crystal & space group & method & volumetric mass density [g/cc] & decomposition energy ΔE$_{d}$ (compound minus competing phases) [meV per atom] & crystal binding energy relative to isolated atoms [eV/atom] & electronic DOS g(E$_{F}$) [per eV per atom] \\
\hline
Fe$_{6}$Ga & No. 166 & DFT (r2SCAN) & 8.06 & 5 & 4.48 & 0.44 \\